First-principles data

1. hydroxylated wurtzite ZnO(10-10), with 3.0 terminal OH, 3.0 bridging OH and 3.0 H2O per nm², reaction O-H* + MgCp2 → O-Mg(C5H5)* + CpH (first ligand exchange), 1.34 nm² cell: r2SCAN+rVV10 (remark: this method missed its lab check on barriers; a higher saddle may lie on the way; other bonds change too) activation energy with respect to the adsorbed reactant 0.47 eV, TS energy vs. separated reactants -0.96 eV, reverse activation energy from the adsorbed products 0.77 eV, energetic span of the reaction path, desorption included (largest rise from any state to a later one) 0.69 eV
2. gas-phase dissociative electron attachment e⁻ + MnCp(CO)(CNMe) → MnCp(CO)⁻ + CNMe, CNMe: methyl isocyanide: B2GP-PLYP-D3(BJ)//ωB97X-D3(BJ) (remark: not checked against measurements; a ground state's spin is unsure; spin-contaminated) 0 K thermochemical threshold energy 0.80 eV
3. wurtzite aluminum nitride, Sc–Zr complex (Sc_Al–Zr_Al), charge -1, spin 1, about Cs symmetry, nucleus: Al with 4 N at 1.83 to 1.90 Å, 3.24 Å from the atom with the most spin, mean of 2 alike: HSE06 (remark: the isotropic part lacks core polarization) isotropic hyperfine parameter a for ²⁷Al 11.7 MHz, ²⁷Al anisotropic hyperfine constant b (A∥ = a + 2b) 0.75 MHz
4. amorphous LaAlO3, reaction La-O + H2 → La-H + H-O of one molecule with one La-O bond, mean over 3 typical bonds: rev-vdW-DF2 on r2SCAN+rVV10 geometries (remark: the same calculation in r2SCAN+rVV10 missed its lab check on reaction energies; a learned potential made the glass; the search is unsure in glasses with a metal; at some sites the attacked bond doesn't fully break; at some sites it includes a lasting rearrangement of the glass) overall reaction energy from the free gas molecule and guest-free glass to the product (negative if downhill) 1.53 eV
5. a-In–Ga–Zn–O with cation ratio In:Ga:Zn = 5:1:6, O atom (bonded to 2 In and 1 Zn; 3.15 Å from the defect) at interstitial H (charge -1; as a hydroxyl; nearest metals Zn at 2.4 Å, In at 2.4 Å, Zn at 2.4 Å, In at 2.5 Å and Zn at 2.9 Å): r2SCAN (remark: not checked against measurements; a learned potential made the glass; the structure isn't a minimum in HSE06; it may ionize in a larger cell; metals trap two of the electrons, and in HSE06 such forms are almost never as stable as charge +1; without the cell's charged background, about 0.2 eV higher per unit of positive charge; with the core hole its sign may differ) O 1s binding energy shift in the initial-state approximation, relative to the O mean in the pristine film -0.08 eV, ΔE_B(O 1s, initial state) with respect to the same site in the defect-free cell -0.04 eV
6. HfSiO4 (hafnium silicate) (I4_1/amd), N substituting for O, net magnetization 1 μB (q = +2), 0 μB (q = +1), metastable geometry for q = +1: HISS (remark: one charge is never the lowest (negative U); the same atoms are lower as another defect) mass-weighted atomic displacement between the relaxed +2 and +1 charge states 2.28 amu^½ Å, largest single-atom relaxation between charge states +2 and +1 0.11 Å
7. EtOH adsorbed on 4H-SiC(000-1), with one H on each top C atom, molecularly adsorbed at 1.02 per nm²: HSE06-D3//r2SCAN+rVV10 (remark: not checked against measurements) E_ad (negative values indicate attraction to the surface) -0.32 eV
8. α-Al2O3 (R-3c), Ga on Al's site next to Mg on Al's site, charge -1, atom: Mg with 6 O at 1.94 to 2.09 Å, part of the defect: HSE06 ΔSCF on r2SCAN geometries (remark: such values missed their lab check, which had only other elements; the frozen core may make Mg's shifts 10 to 20% too large) Mg 2p core-level shift with respect to Mg_Al in the -1 charge state 0.02 eV
9. fully strained Al0.25Ga0.75As on (001) GaAs, Al atom (bonded to 4 As at 2.44 to 2.47 Å; 3.2 Å from the defect's centre; 3.5 Å into the Al0.25Ga0.75As from the interface) at interstitial H (charge +1; 5.6 Å into the Al0.25Ga0.75As from the interface) in a stack: r2SCAN ΔSCF on HSE06 geometries (remark: atoms' shifts narrowly missed their lab check; one small model of the interface; the alloy is an ordered stand-in; the frozen core made Al's shifts 12% off in test molecules) ΔBE(Al 2p) vs. the interior average of defect-free Al0.25Ga0.75As 0.29 eV
10. the aqueous cleavage of the Ti-N bond of Ti(OH)3-NHTi(OH)3 (a cluster model of the oxidised surface of a nitride of Ti) by HO2⁻ (keeping its O-O bond), 3 further explicit waters, etchant at 1 mol/L, a path on which the metal first binds the new group: r2SCAN-D4/SMD//B3LYP-D4 (remark: this method missed its lab check; includes the metal's uptake of water; the metal may hold too few waters; forms with a further bridge, which can be much lower, were left out) free energy of the pre-reaction complex with respect to the isolated reactants at 25 °C -72.7 kJ mol⁻¹, Gibbs free energy change at 25 °C from the separated reactants to transition state 1 (Ti-O bond-forming step) -61.5 kJ mol⁻¹, ΔG for forming the first intermediate, with the bond unbroken and a new non-water ligand on the metal, from the separate reactants at 25 °C -67.1 kJ mol⁻¹, second-intermediate free energy referenced to the free reactants (bond not yet broken, entering group other than water bonded to the metal, 25 °C) -99.0 kJ mol⁻¹, free energy of the H-transfer transition state TS3 relative to the isolated reactants at 25 °C -105.8 kJ mol⁻¹, free-energy change from the separated reactants to the third intermediate at 25 °C (scissile bond intact, incoming non-water group coordinated to the metal) -120.7 kJ mol⁻¹
11. amorphous Ga-Zn oxide (Ga:Zn = 1:1), Ga atom (bonded to 4 O at 1.82 to 1.87 Å), defect-free, quenched sample 8: r2SCAN with semicore states (remark: such values missed their lab check; a learned potential made the glass) nuclear quadrupole coupling constant C_Q of ⁷¹Ga 11.2 MHz
12. Ta2AlC (P6_3/mmc), Ag substituting for Al: r2SCAN (remark: not checked against measurements) dissolution energy of Ag with elemental bulk Ag and Al as reference states 1.28 eV
13. wurtzite gallium nitride (P6_3mc), In–Be complex (In_Ga–Be_i), charge +2, Cs symmetry, local vibrational mode: the 3rd highest of 5, in a phonon gap: r2SCAN mode KE fraction on one Ga at 2.28 Å from defect Be (lower of 2 values) 0.03, angle between the c axis and the displacement of the defect Be atom 2 °
14. the reaction AlH(CH3)2* → Al(CH3)2* + H* on Al-terminated θ-CuAl2(001) precovered with 9.6 Cl per nm², 1.46 nm² cell: harmonic transition-state theory on RPBE//rev-vdW-DF2 (remark: the layer has a lower arrangement that the search missed; the surface itself rearranges; the layer rearranges into a higher form than its reference, and a lower one may exist; may include a further rebuilding of the surface; any barrier to entering the layer is left out) log10 of the unblocked reaction probability per gas-surface encounter at 300 °C (no blocking by the layer) -5.0
15. vapor-phase ligand metathesis of PtCl2(CO)2 with Ga(CH3)3 giving Pt(CH3)Cl(CO)2 and Ga(CH3)2Cl: r2SCAN-D4//ωB97X-D3(BJ) (remark: not checked against measurements) singlet TS enthalpy relative to isolated reactants (T = 298 K) 24.0 kJ mol⁻¹
16. α-quartz silica (P3_221), S–Zr complex (S_O–Zr_Si), net magnetization 1 μB (q = +3), 0 μB (q = +2), metastable geometry for q = +2: DD-r2SCAN (remark: it has rearranged away from the named sites; an unsure charge correction) (3+/2+) thermodynamic transition level above the valence band edge 2.76 eV, (3+/2+) thermodynamic transition level below the conduction band edge 7.82 eV
17. the transition state of the gas-phase abstraction Pt(CH3)2(CO)2 + O → Pt(CH2)(CH3)(CO)2 + OH, triplet path: ωB97X-D3(BJ) breaking carbon–hydrogen bond distance 1.26 Å, C–H Mayer BO (bond being broken) 0.61, O···H separation in the nascent bond 1.27 Å, MBO of the forming O–H bond 0.43
18. amorphous In-Ga-Zn oxide (In:Ga:Zn = 3:2:1), In atom (bonded to 6 O; 3.66 Å from the defect) at an O vacancy (charge 0; the missing O was bonded to 1 In, 2 Ga and 1 Zn; nearest metals Ga at 1.8 Å, In at 1.8 Å, Zn at 2.5 Å, Ga at 2.5 Å and Ga at 3.5 Å): r2SCAN (remark: such values missed their lab check, which had only other elements; a learned potential made the glass) ¹¹⁵In quadrupolar coupling constant C_Q -116 MHz, quadrupolar asymmetry parameter η_Q 0.58
19. wurtzite-phase Al0.67Sc0.33N (0001) layer between two grounded Ti-terminated TiN (111) contacts, 8 cation planes thick, ordered alloy with zigzag chains of the rarer cation, rock-salt TiN strained to fit the film, single domain, with Y in place of all the outermost cations at its top interface, polarized toward the top interface: RPBE on r2SCAN+rVV10 geometries (remark: not checked against measurements; the electrode is strained by up to 5.6%; an interface reacted) ΔΦ_Bn (top interface, vs. stoichiometric interface) -0.68 eV
20. amorphous In-Zn oxide (In:Zn = 2:1), O atom (bonded to 4 In at 2.07 to 2.33 Å), defect-free, quenched sample 6: LAK on r2SCAN geometries (remark: such values missed their lab check; a learned potential made the glass) ¹⁷O QCC (C_Q) -2.45 MHz
21. clean (110) facet of In0.5Ga0.5As, etch step *AsH2 + *AsH → *As + AsH3(g) (AsH3 forming from AsH2 and a neighbouring AsH; once the site has reacted with 3 HCl), A_cell = 1.46 nm²: r2SCAN+rVV10 (remark: not checked against measurements; other bonds change too; the alloy is an ordered stand-in; the initial surface may have a lower form; the product's form varies between like surfaces) ΔE for the reaction giving separated products 0.57 eV
22. SiO2 on Si(001) with in-plane ε_xx = ε_yy = +1.5% (tensile), Si atom (bonded to 3 Si at 2.37 to 2.48 Å; 2.1 Å from the defect's centre; 8.6 Å into the Si from the interface) at a Si vacancy (charge +1; spin moment 1 μB; 7.6 Å into the Si from the interface) in a stack: HSE06 ΔSCF (remark: atoms' shifts narrowly missed their lab check; one small model of the interface; the mean of any spin-split line; the frozen core made Si's shifts 12% too large in test molecules) Si 2p core-level shift relative to the same atom in the defect-free structure 0.58 eV
23. mono-Br-terminated Ge(111), one Br per top-layer Ge, etch step (*Ge)3GeBr + H2O(g) → (*Ge)3Ge(OH) + HBr(g) (H2O replacing Br), 1.25 nm² slab cell: r2SCAN+rVV10 r(Ge-O) at the TS, bond formed 1.89 Å, r(Br-H) at the TS, bond formed 1.78 Å, O-H separation at the saddle point (bond broken in the reaction) 1.08 Å, Ge-Br separation at the saddle point (bond broken in the reaction) 3.31 Å, lower bound on the imaginary frequency of the transition state 34 cm-1
24. amorphous In-Ga-O with In:Ga = 1:2, O atom (bonded to 3 Ga at 1.88 to 1.93 Å), defect-free quenched configuration #7: r2SCAN with semicore states (remark: such values missed their lab check; a learned potential made the glass) ¹⁷O QCC (C_Q) 6.44 MHz
25. MnCl2(10-14), reaction Mn* + 2 Cl* + en(g) → Mn vacancy + MnCl2(en)(g) (en = ethylenediamine) at a top Mn atom (originally bonded to 5 Cl), 1.58 nm² cell: rev-vdW-DF2//r2SCAN+rVV10 (remark: not checked against measurements) overall ΔE per removed atom 0.56 eV
26. monoclinic zirconia (P2_1/c), C–Sr complex (C_O–Sr_Zr), energetically preferred configuration in each charge state: r2SCAN (remark: the supercell may bias an open shell's anisotropy; not checked against measurements) lowest principal elastic dipole moment at charge -1 and E_F = E_v (positive sign: defect expands the lattice) 11.6 eV, middle of the three eigenvalues of the elastic dipole P, charge state q = -1, Fermi level pinned at the VBM, P > 0 for expansion 22.4 eV, largest eigenvalue of the defect force-dipole tensor at charge -1, with the Fermi level at the valence band edge (positive when the defect expands the lattice) 30.3 eV
27. amorphous Ga-Zn oxide (Ga:Zn = 5:1), O atom (bonded to 3 Ga; 3.83 Å from the defect) at an O vacancy holding one H (charge +1; as H on metal; the missing O was bonded to 3 Ga; nearest metals Ga at 1.6 Å, Ga at 1.9 Å, Ga at 3.0 Å, Ga at 3.2 Å and Ga at 3.6 Å): LAK on r2SCAN geometries (remark: such values missed their lab check; a learned potential made the glass; includes a lasting rearrangement of the glass) ¹⁷O QCC (C_Q) 5.71 MHz
28. an extra Sb atom in organosilicate glass (SiCOH) with one methyl group to three Si, charge +1, Fermi level at mid-gap, mean over cells' lowest sites: r2SCAN (remark: not checked against measurements; the glass is a bond-switching model) solution energy relative to bulk Sb 2.82 eV, E_sol vs. isolated Sb atom 0.28 eV
29. a-In–Ga–Zn–O with cation ratio In:Ga:Zn = 2:1:3, Zn atom (bonded to 5 O; to 4 O without the defect; 1.94 Å from the defect) at an O vacancy (charge +2; the missing O was bonded to 1 In and 3 Zn; nearest metals Zn at 1.9 Å, Zn at 2.1 Å, In at 2.5 Å, Zn at 2.6 Å and Zn at 3.1 Å): r2SCAN (remark: not checked against measurements; a learned potential made the glass; without the cell's charged background, about 0.2 eV higher per unit of positive charge; with the core hole its sign may differ) Zn 1s binding energy shift in the initial-state approximation, relative to the Zn mean in the pristine film -0.24 eV, ΔE_B(Zn 1s, initial state) with respect to the same site in the defect-free cell -0.20 eV
30. Mg3CdTe4 (P-43m), Ta substituting for Mg, alloy with ordered site occupancies: r2SCAN+rVV10 QTAIM charge of the Ta atom with the defect in the +3 charge state 1.56 e, QTAIM charge of the Ta atom with the defect in the +2 charge state 1.44 e, QTAIM charge of the Ta atom with the defect in the +1 charge state 1.27 e, QTAIM charge of the Ta atom with the defect in the 0 charge state 1.03 e, QTAIM charge of the Ta atom with the defect in the -1 charge state 1.12 e
31. the reaction Ru(C6H6)(tmm)* → Ru(cyclo[CCHCHCHCHCH])(tmm)* + H* on Ru(0001) precovered with 7.5 CO per nm², 1.59 nm² cell, tmm: trimethylenemethane: optB88-vdW//rev-vdW-DF2 (remark: the same calculation in rev-vdW-DF2 missed its lab check on clean surfaces' barriers) transition-state energy relative to the adsorbed reactant 0.87 eV, TS energy shift, covered minus clean surface, gas-referenced 0.05 eV
32. pristine GaAs (110) facet, intact adsorbed MgCp2, 0.74 nm⁻² coverage: r2SCAN on r2SCAN+rVV10 geometries (remark: partly dissociated, with a bond stretched by over 18%) ΔE_vac relative to the adsorbate-free surface -0.35 eV